Simulation summary

[r²SCAN with HSE06 band edges] 4H-SiC (P63mc), Sb on C's site, site 2b at 1/3 2/3 0.44 (remark: further charges may be stable): number of unpaired spins in charge state +1 = 0.00, number of unpaired spins in charge state 0 = 1
[r2SCAN] AgAsS (Pnma): mean atomic volume = 23.4 Å^3/atom
[HSE06] diamond-cubic C, vanadium hopping between interstitial positions, neutral, unpaired electrons: 1: barrier to long-range migration in three dimensions = 1.87 eV
[HSE06] cubic ZrO2(331) (Fm-3m), outermost layer O, subsurface Zr, from the bulk band edges: IP = 6.85 eV
[HSE06] wurtzite GaN (P63mc), Al on Ga's site next to interstitial H: (+/-) defect level above the top of the valence band = 2.77 eV, (+/-) defect level below the bottom of the conduction band = 0.43 eV
[r2SCAN] Ba2Cu2CrF12 (P-1), (1-10) surface, ending in F over F, F and Cu: vacuum work function = 6.91 eV
[r2SCAN] PdMgSm(11-20) (P-62m), outermost layer half a layer of Mg, subsurface 2 Sm and, on the other side, outermost layer half a layer of Mg, subsurface 2 Mg: avg. surface energy γs = 1.09 J/m2, average isotropic surface stress (positive = tensile) = 1.1 N/m
[r²SCAN with HSE06 band edges] Cs2I4O11 (P21/c), Ba on Cs's site, site 4e at 0.12 0.25 0.06: (+/-) defect level above the top of the valence band = 2.75 eV, (+/-) defect level below the bottom of the conduction band = 1.58 eV
[RPA+ on r²SCAN's orbitals] polar orthorhombic HfO2, S hopping between interstitial positions, +2 charge state (remark: this method missed its lab check): migration energy along the [0 0 1] direction = 1.23 eV
[r²SCAN+U] SrMo3O14P2(10-1) (P2_1/m), outermost layer O, subsurface MoO3: vertical relaxation of surface oxygen (negative towards the centre of the slab) = 0.18 angstrom
[HSE06] TiCu2Rb2S4(100) (P4_2/mcm), outermost layer half a layer of Cu, subsurface Rb, from the bulk band edges: IP = 4.22 eV
[r²SCAN+rVV10] SnCdCu2Te4(101) (I-42m), outermost layer half a layer of Cd, subsurface Te, from the bulk band edges: CBM depth below vacuum = 4.64 eV
[r2SCAN] Ti2Se (Pnnm), (100) surface, ending in Se over TiSe: vertical relaxation of surface selenium (negative towards the centre of the slab) = -0.11 angstrom
[r2SCAN] Ru0.5Ta1.5O5 (C2/c), configurationally random alloy: mean atomic volume = 11.7 Å^3/atom
[r²SCAN+rVV10 with HSE06 band edges] BiS2 (C2/m), F atom occupying a S lattice site (FS), Wyckoff position 4i (0.16, 0, 0.84), at the chemical potential limit that most favours the defect: defect formation energy at the valence band maximum (q = +1) = 0.02 eV, defect formation energy at the valence band maximum (q = -1) = 2.94 eV
[HSE06] N2H8VOF4(100) (Pna2_1), outermost layer half a layer of H, subsurface NH2 (out of NH2V), O, 2 F (out of HF2), H (out of HF2), V (out of NH2V), H, H, half a layer of H and H, from the bulk band edges: IP = 6.39 eV